* InGaAlAs3, (010) film, about 10 Å thick ({100} on the underlying tetragonal axes), with Sb for the outermost As: DFT (PBE) valence band maximum below the vacuum level 4.4 eV
* B2 AgCd, Cd_{Ag}×, 32-atom host supercell, Ag-rich regime: DFT (PBEsol) E_f 0.3 eV